DFT results

Within DFT-r2SCAN, a tetragonal ZnCuMg₄(1 0 0) slab (I422, No. 97) (13.1 Å slab) is found to have a mean nearest-neighbor separation of 2.677 angstrom, a film thickness t from the outermost nuclear positions of 11.69 angstrom and a minimum nearest-neighbour distance of 2.576 angstrom.
The (100) surface of NbMoN (P4/nmm) (10.8 Å film) was studied in DFT-r2SCAN, where its mean nearest-neighbor separation equals 2.119 angstrom, its film thickness t from the outermost nuclear positions equals 9.257 angstrom and its minimum nearest-neighbour distance equals 2.000 angstrom.
Within DFT-r2SCAN, a hexagonal In₃Pd₂Hf₃(10-10) slab (P-62m, No. 189) (19.3 Å slab) is found to have a mean nearest-neighbor separation of 2.790 angstrom, a film thickness t from the outermost nuclear positions of 17.70 angstrom and a minimum nearest-neighbour distance of 2.654 angstrom.
Within DFT-PBEsol, a monoclinic Pd₅V₂(0 0 1) slab (C2/c, No. 15) (3.5 Å slab) is found to have a mean nearest-neighbor separation of 2.449 angstrom, a film thickness t from the outermost nuclear positions of 2.814 angstrom and a minimum nearest-neighbour distance of 2.355 angstrom.
Within DFT-r2SCAN, the (110) surface of CdZn2O3 (I4/mmm) (6.7 Å film) is found to have a mean nearest-neighbor separation of 2.115 angstrom, a film thickness t from the outermost nuclear positions of 4.833 angstrom and a minimum nearest-neighbour distance of 2.037 angstrom.
Within DFT-r2SCAN, a tetragonal ZrY₂As₃(1 1 0) slab (I4/mmm, No. 139) (8.4 Å slab) is found to have a mean nearest-neighbor separation of 2.758 angstrom, a film thickness t from the outermost nuclear positions of 5.982 angstrom and a minimum nearest-neighbour distance of 2.569 angstrom.
Within DFT-r2SCAN, a trigonal ZrHfCTe(11-20) slab (P-3m1, No. 164) (8.7 Å slab) is found to have a mean nearest-neighbor separation of 2.407 angstrom, a film thickness t from the outermost nuclear positions of 8.264 angstrom and a minimum nearest-neighbour distance of 2.183 angstrom.
Within DFT-r2SCAN, a tetragonal AlAu₂Ti₅(1 0 0) slab (I4/mmm, No. 139) (6.0 Å slab) is found to have a mean nearest-neighbor separation of 2.763 angstrom, a film thickness t from the outermost nuclear positions of 4.006 angstrom and a minimum nearest-neighbour distance of 2.684 angstrom.